Computed values

RPBE ΔSCF on r²SCAN+rVV10 geometries predicts that a Nb atom (bonded to 5 O) of gaseous pentaethoxoniobium (Nb(OEt)5) (isolated molecule) (remark: its lab check passed, but lacked some of these elements; less sure for a transition metal in a compound) has a core-level Nb 3d5/2 binding-energy shift (relative to Nb bonded to 5 Cl in gaseous NbCl5) of -2.55 eV. PBEsol ΔSCF on r²SCAN+rVV10 geometries gives a Nb atom (bonded to 5 F) of gaseous niobium pentafluoride (NbF5) (isolated molecule) (remark: its lab check passed, but lacked some of these elements; less sure for a transition metal in a compound) a core-level Nb 3d5/2 binding-energy shift (relative to Nb bonded to 5 Cl in gaseous NbCl5) of 2.37 eV. HSE06 ΔSCF on r²SCAN+rVV10 geometries predicts that a Nb atom (bonded to 5 Cl, and to O of the surface) of intact adsorbed NbCl5 on amorphous SiO2 with a surface OH density of 4.1 nm⁻² (coverage 0.69 per nm²) (remark: not checked against measurements; one small patch, and a learned potential made the glass; the surface is metastable, as it has a lower form; less sure for a transition metal in a compound) has a core-level Nb 3d5/2 binding-energy shift (relative to Nb bonded to 5 Cl in gaseous NbCl5) of -0.86 eV.